DFT results

According to r2SCAN on HSE06 geometries, hafnium-site copper (Cu_Hf) in Hf1 O4 Zr1 (Pc) (polar orthorhombic phase, Hf and Zr in alternate (001) planes, charge +1, spin 2, about C1 symmetry, nucleus: Zr with 7 O at 2.04 to 2.30 Å, 3.62 Å from the atom with the most spin) (remark: hardly checked against measurements for such a metal; this charge is never the stable one; a lower, rearranged state exists; the isotropic part is numerically unsure by about 3 MHz; the isotropic part lacks core polarization; in a test radical the isotropic part was over 25% off the all-electron value) has an isotropic ⁹¹Zr HFCC of -2.80 MHz. At the r2SCAN on HSE06 geometries level, a zirconium–oxygen divacancy (V_Zr–V_O) in monoclinic ZrO2 (P2_1/c) (charge -1, spin 1/2, on the O site with 3 Zr at a mean 2.09 Å, about C1 symmetry, nucleus: Zr with 7 O at 2.06 to 2.26 Å, 2.22 Å from the atom with the most spin) (remark: this charge is never the stable one; the isotropic part is numerically unsure by about 3 MHz; the isotropic part lacks core polarization; in a test radical the isotropic part was over 25% off the all-electron value) shows an isotropic ⁹¹Zr HFCC of 10.8 MHz.